First-principles data

(0001) face of beta-Si₃N₄ bearing 6.0 NH₂ and 6.0 NH species per square nanometre, surface N atom (bonded to 3 Si, and to Hf of the adsorbate; 1.2 Å below the adsorbate-free surface's top heavy atom) beside the adsorbed product of the step N-H* + N-Hf(NEtMe)3* → (N)2Hf(NEtMe)2* + HNEtMe (earlier: Hf(NEtMe)4 binds at N-H and loses NEtMe as HNEtMe), adsorbed at an areal density of 0.67/nm²
functional: r²SCAN on r²SCAN+rVV10 geometries
remark: the product may have lower forms
ground-state QTAIM charge of N: -2.29 e
Bader atomic charge q(N) in the core-hole final state, hole charge counted: -1.72 e

silanol-terminated SiO₂ (α-cristobalite, (101) face) with 4.9 single ≡Si–OH sites per nm², N atom (in C4H12NOSi; bonded to 2 C and Si; accepting an H bond from O) of the adsorbed product of the step O-SiMe2(NMe2)* + N2O → O-SiMe(NMe2)(OMe)* + N2 (earlier: SiMe2(NMe2)2 binds at O-H and loses NMe2 as HNMe2), adsorbed at an areal density of 0.61/nm²
functional: r²SCAN on r²SCAN+rVV10 geometries
remark: the product may have lower forms
ground-state QTAIM charge of N: -1.54 e
Bader atomic charge q(N) in the core-hole final state, hole charge counted: -1.32 e
screening electrons gained by the adsorbate with the core hole (Bader count, which overstates charge transfer): 0.12